DFT results

AuRbTe₃U [Cmcm]; LDA (remark: doubtful: it includes the strain energy of another functional's geometry); energy of formation: -0.59 eV/atom
InN₇Sc₅Y [Cm], neutral vacant N site (site 2 of 7), 28-atom supercell, referenced to the pure elements; r²SCAN+D3(BJ); defect formation energy: 3.40 eV
InRuSc₂ [P4/mmm]; AM05 (remark: doubtful: it includes the strain energy of another functional's geometry); energy of formation: -0.59 eV/atom
3R-CuLaO₂, W replacing Cu, 1 of 8 replaced; r²SCAN+rVV10 (remark: doubtful: the run may have ended in a false, metastable or unconverged electronic or spin state); calculated widest gap near the Fermi level: 0.544 eV; calculated gap between filled and empty levels: 0.000 eV
Al₈HfSc₃ [Cm], neutral vacant Al site (site 4 of 4), 36-atom supercell, referenced to the pure elements; r²SCAN+D3(BJ)+SOC (remark: doubtful: it includes the strain energy of another functional's geometry); defect formation energy: 2.37 eV
O₈Pb₂TeU [P2₁/c], (001) surface, 4.0 Å slab; HSE06; calculated smallest direct gap: 3.784 eV
Al₃Ga₂InP₆ [P-4m2], neutral P antisite on the Al site (site 2 of 2), 24 atoms per supercell; r2SCAN; mean outward shift of the defect site's first shell of neighbours: 0.014 Å; largest shift of a host atom: 0.042 Å
MnGeTe3 [R-3], sheet, 2 layers; rVV10 (remark: doubtful: this method may have relaxed the cell to another structure than the given one); cleavage energy: 0.33 J/m2
Ca₂Rh [I4/mcm]; PBEsol; density of states within about 0.2 eV of the Fermi level: 0.577 states/eV per atom
As₂Nb₇P₆Ta [Cm], neutral vacant Nb site (site 2 of 7), 32 atoms per supercell; r2SCAN; density of states within about 0.4 eV of the Fermi level: 0.420 states/eV per atom
Se₄SnY₅ [I4/m], (100) surface, 18.3 Å slab; HISS; calculated band gap: 0.00 eV
Cd₇Se₆Te [I-4m2], P replacing Se (site 2 of 3), 1 of 12 replaced; PBEsol (remark: doubtful); net spin moment of the cell: 0.282 μB; largest spin moment on one atom: 0.085 μB
C₈Co₃RuSc₄ [I-42m]; r²SCAN+rVV10; volume: 10.3 Å³/atom
FHSr [P4/nmm], (101) surface, 13.3 Å slab; LDA; ionization energy: 4.84 eV
BaO₈PbSrV₂ [R3m]; GAM (remark: doubtful); hole mass (harmonic mean over directions): 2.775 m_e
Ga₃In₄SeTe₆ [P-1], neutral Te antisite on the Ga site (site 1 of 2), 28-atom supercell, referenced to the pure elements; HSE06 (remark: doubtful: it includes the strain energy of another functional's geometry); defect formation energy: 0.94 eV
Nb2Pt3S8Se2 [P-3m1], As substituting for Se, 1 in 6; SevenNet-0 (machine-learned potential) (remark: doubtful: it includes the strain energy of another functional's geometry); substitution energy: 0.27 eV
HgS₂Zn [R3m], (11-20) surface, 5.9 Å slab; mBEEF; electron affinity: 4.34 eV
Ag₂GeSn₃Te₆ [P-1], neutral Ge antisite on the Te site (next to 2 Ag, 1 Ge and 3 Sn), 36-atom supercell, referenced to the pure elements; SOGGA (remark: doubtful: it includes the strain energy of another functional's geometry); defect formation energy: 1.44 eV
GeSi₅Sn₂ [P3m1], Ga replacing Ge (site 2 of 2), 1 of 6 replaced; r²SCAN-L (remark: doubtful: it includes the strain energy of another functional's geometry); substitution energy: 0.08 eV
Co₂MoSi₃Ti₃ [Amm2], (010) surface, 10.7 Å slab; r²SCAN+rVV10; surface energy: 3.00 J/m2
Ba₂O₆PbRu [I4/m], neutral Pb antisite on the Ba site, 30 atoms per supercell; PBEsol+DMFT; largest lasting moment of a d shell in the paramagnet: 2.569 μB; largest instantaneous moment of a d shell: 2.855 μB
AgCo₂Sc₅ [Fmmm], neutral Ag antisite on the Co site, 32-atom supercell, referenced to the pure elements; SevenNet-0 (machine-learned potential); defect formation energy: 0.53 eV
CrGaSe₃ [P2₁/m]; BEEF-vdW; largest spin moment on one atom: 3.005 μB
Mg₅S₄Se [I4/mmm], (100) surface, 7.4 Å slab; SG4; ionization energy: 4.54 eV
O₆Sr₂TaTi [Fm-3m], Sc replacing Sr, 1 of 8 replaced; PET-OMAD-S (machine-learned potential) (remark: doubtful: the cell's symmetry or starting geometry may have kept it from a lower structure); substitution energy: 3.05 eV
AsGe₂Mg₂PSb₂ [C2]; mTASK (remark: doubtful); mean electron mass: 0.35 m_e
AlCMo₂ [R3m], Ta replacing Mo (site 2 of 2), 1 of 14 replaced; r²SCAN+rVV10; substitution energy: -0.75 eV
InLuSc₂Se₈Tl₄ [C2/m]; r2SCAN; volume: 27.0 Å³/atom
La2NiRuO6 [P21/c], (010) surface, 11.3 Å film; r2SCAN; largest spin moment on one atom: 1.638 μB
Au₅In₃ [Cmcm], neutral H interstitial defect, 32-atom supercell, Au-rich conditions; HSE06 (remark: doubtful: it includes the strain energy of another functional's geometry); defect formation energy: 0.67 eV
HfMnIr2 [Fm-3m], (110) surface, 8.9 Å film; r2SCAN; mean distance to the nearest neighbour: 2.672 Å; distance between the film's outermost nuclei: 7.028 Å; shortest distance between two atoms: 2.615 Å